Computed values

Compound; Space group; Case; Method; Remark; Result
SnSSe; -; sheet, +4.8% biaxial strain in its plane; HSE06@PBE; doubtful; ionization potential (IP) 6.92 eV
Sr2HfPbO6; No. 225; -; SevenNet-l3i5 (machine-learned potential); without LO-TO splitting; highest phonon wavenumber at q = 0 (without LO–TO splitting) 792 1/cm